Simulation summary

Q: What does TASK give for H_i near the SiO$_2$/4H-SiC interface on the polar c-plane faces (2.4 Å into the 4H-SiC from interface 2, the C face, (000-1), of 4H-SiC against SiO2, bonded to 1 C + 1 Si at charge +1, bonded to 1 C at charge -1) (remark: one site in one model; shallow levels aren't counted)?
A: The stable charge state at the VBM of 4H-SiC is 0.00 e and the stable charge q for a Fermi energy at the 4H-SiC conduction-band edge is -1 e.